alpha-Al2O3 (space group R-3c), Ge on Al's site next to Zr on Al's site, charge +1, spin 1/2, about C3 symmetry, nucleus: O with 4 Al at 1.86 to 1.98 Å, 4.89 Å from the atom with the most spin, mean of 3 alike by HSE06 (remark: this charge is never the stable one) => principal component of A(¹⁷O) with the smallest absolute value -2.55 MHz, ¹⁷O HFC principal value A_ii (second largest in magnitude) -2.59 MHz, oxygen-17 hyperfine interaction tensor eigenvalue farthest from zero -5.17 MHz, core correction A_1c to the ¹⁷O Fermi-contact hyperfine coupling 0.57 MHz